Computed values

trigonal InGa<sub>2</sub>TeSe<sub>2</sub> in P3m1, no. 156, neutral Vac<sub>Ga</sub> (next to 1 In and 3 Se), supercell size: 48 atoms, reference: pure elements by HSE06+D3(BJ) (remark: doubtful: it includes the strain energy of another functional's geometry) → E<sub>form</sub> 2.73 eV
monoclinic TiHf<sub>2</sub>NbC<sub>4</sub> in P2/m, no. 10, neutral Hf<sub>Nb</sub>, supercell size: 32 atoms, reference: pure elements by r2SCAN+SOC (remark: doubtful: it includes the strain energy of another functional's geometry) → E<sub>form</sub> -0.65 eV
Rh2NiAl3 in P4/mmm, neutral Al vacancy (14-fold site), 24-atom cell, from the pure elements by HSE06 (remark: doubtful: it includes the strain energy of another functional's geometry) → E<sub>form</sub> 2.60 eV
CsLiMgS2 in I-4m2, neutral Cs vacancy, 25-atom cell, from the pure elements by PBEsol → E<sub>form</sub> 3.82 eV
monoclinic Ga<sub>3</sub>P<sub>2</sub>As in C2/m, no. 12, neutral Vac<sub>P</sub> (next to 1 As and 3 Ga), supercell size: 36 atoms, reference: pure elements by PBEsol → E<sub>form</sub> 2.19 eV
orthorhombic Y<sub>2</sub>PdAuAl<sub>4</sub> in Amm2, no. 38, neutral Y<sub>Pd</sub>, supercell size: 32 atoms, reference: pure elements by AM05 (remark: doubtful: it includes the strain energy of another functional's geometry) → E<sub>form</sub> 3.97 eV
ScPd14Zn in P4/mmm, neutral Pd vacancy (site 5 of 5), 32-atom cell, from the pure elements by PBEsol → E<sub>form</sub> 1.49 eV
monoclinic TaRu<sub>5</sub> in C2/c, no. 15, neutral Ta<sub>Ru</sub> (next to 10 Ru and 2 Ta), 36-site supercell, μ_Ru at the Ru-rich limit by PBEsol → E<sub>form</sub> 0.06 eV
tetragonal Ca<sub>2</sub>Cu<sub>4</sub>ZnGe<sub>3</sub> in P-4m2, no. 115, neutral Vac<sub>Cu</sub> (site 2 of 3), supercell size: 30 atoms, reference: pure elements by LDA (remark: doubtful: it includes the strain energy of another functional's geometry) → E<sub>form</sub> 1.02 eV
Sr3Ta2TiO9 in P-3m1, neutral Sr vacancy (site 1 of 2), 45-atom cell, from the pure elements by r2SCAN+SOC → E<sub>form</sub> 1.86 eV
NbPd14Ag in P4/mmm, neutral Pd vacancy (site 3 of 5), 32-atom cell, from the pure elements by PET-MAD-S 1.6 (machine-learned potential) → E<sub>form</sub> 1.63 eV
cubic Ba<sub>4</sub>ScBi<sub>3</sub>O<sub>12</sub> in Im-3m, no. 229, neutral Vac<sub>O</sub> (next to 2 Bi), supercell size: 40 atoms, reference: pure elements by r²SCAN → E<sub>form</sub> 1.71 eV
tetragonal FePtCu<sub>2</sub> in P4mm, no. 99, neutral Vac<sub>Cu</sub> (next to 8 Cu and 4 Pt), supercell size: 32 atoms, reference: pure elements by PBEsol → E<sub>form</sub> 1.31 eV
monoclinic TiPtS<sub>2</sub>Se<sub>2</sub> in Pm, no. 6, neutral Li<sub>i</sub>, supercell size: 24 atoms, reference: pure elements by HSE06 (remark: doubtful: it includes the strain energy of another functional's geometry) → E<sub>form</sub> -1.27 eV
hexagonal Fe<sub>3</sub>GaSn<sub>2</sub> in P6/mmm, no. 191, neutral Ga<sub>Fe</sub>, supercell size: 36 atoms, reference: pure elements by r2SCAN+rVV10 (remark: doubtful: it includes the strain energy of another functional's geometry) → E<sub>form</sub> 1.03 eV
trigonal Sc<sub>3</sub>PdCu<sub>8</sub> in P3m1, no. 156, neutral Vac<sub>Sc</sub> (next to 12 Cu, 3 Pd and 1 Sc), supercell size: 36 atoms, reference: pure elements by PET-MAD-S 1.6 (machine-learned potential) → E<sub>form</sub> 3.24 eV
tetragonal Cs<sub>4</sub>CaF<sub>5</sub> in I4/m, no. 87, neutral Vac<sub>F</sub> (next to 2 Ca), supercell size: 30 atoms, reference: pure elements by PET-MAD-S 1.6 (machine-learned potential) → E<sub>form</sub> 7.25 eV
orthorhombic MgCd<sub>2</sub>Zn<sub>3</sub>Te<sub>6</sub> in Pmm2, no. 25, neutral Vac<sub>Zn</sub> (site 3 of 3), supercell size: 24 atoms, reference: pure elements by PBEsol → E<sub>form</sub> 2.48 eV
orthorhombic ZrCu<sub>4</sub>Al<sub>8</sub> in Immm, no. 71, neutral C<sub>i</sub>, supercell size: 26 atoms, reference: pure elements by r²SCAN → E<sub>form</sub> 0.76 eV
tetragonal Ba<sub>2</sub>MgZn<sub>3</sub>Al<sub>4</sub> in P-4m2, no. 115, neutral Vac<sub>Zn</sub> (5-fold site), supercell size: 30 atoms, reference: pure elements by PET-MAD-S 1.6 (machine-learned potential) → E<sub>form</sub> 1.26 eV
orthorhombic ordered Ge<sub>0.6</sub>Si<sub>0.4</sub> in Imm2, no. 44, neutral Vac<sub>Ge</sub> (site 3 of 6), 30-site supercell, μ_Ge at the Ge-rich limit by PET-OMat-S (machine-learned potential) → E<sub>form</sub> 2.90 eV
BeV2O6 in C2, neutral V interstitial, 36-atom cell, from the pure elements by HSE06 → E<sub>form</sub> -4.73 eV
orthorhombic WTiIr<sub>2</sub>O<sub>8</sub> in Cmm2, no. 35, neutral Vac<sub>O</sub> (site 2 of 4), supercell size: 24 atoms, reference: pure elements by r²SCAN → E<sub>form</sub> 3.80 eV
cubic ZrPd<sub>3</sub> in Pm-3m, no. 221, neutral Vac<sub>Pd</sub>, 32-site supercell, μ_Pd at the Pd-rich limit by r²SCAN → E<sub>form</sub> 2.31 eV
orthorhombic Pt<sub>5</sub>AgZn<sub>6</sub> in Cmmm, no. 65, neutral Vac<sub>Pt</sub> (site 2 of 3), supercell size: 36 atoms, reference: pure elements by r²SCAN → E<sub>form</sub> 1.51 eV
orthorhombic SrScCuTe<sub>3</sub> in Cmcm, no. 63, neutral Cu<sub>Te</sub> (3-fold site), supercell size: 36 atoms, reference: pure elements by HSE06 (remark: doubtful: it includes the strain energy of another functional's geometry) → E<sub>form</sub> 3.76 eV
Zn6S5Se in Pm, neutral S vacancy (site 4 of 5), 24-atom cell, from the pure elements by r2SCAN+SOC (remark: doubtful: it includes the strain energy of another functional's geometry) → E<sub>form</sub> 4.34 eV
Sb2SSeTe, neutral Se(S) defect (site 2 of 2) in a sheet, 20-atom host supercell, chemical potentials taken from the elemental phases by LDA (remark: doubtful: it includes the strain energy of another functional's geometry) → E<sub>form</sub> 0.22 eV
SrMgAl3 in I-4m2, neutral Mg vacancy, 45-atom cell, from the pure elements by PBEsol → E<sub>form</sub> 0.88 eV
In4Ga2P3Sb3 in P1, neutral In vacancy (site 4 of 4), 36-atom cell, from the pure elements by PET-OMat-S (machine-learned potential) → E<sub>form</sub> 1.23 eV
W3Ni2N in P4132, neutral Ni vacancy, 24-atom cell, from the pure elements by MACE-MPA-0 (machine-learned potential) → E<sub>form</sub> 2.69 eV
hexagonal MgYZn<sub>4</sub> in P6/mmm, no. 191, neutral Mg<sub>i</sub>, supercell size: 36 atoms, reference: pure elements by MS-PBEl (remark: doubtful: it includes the strain energy of another functional's geometry) → E<sub>form</sub> 1.29 eV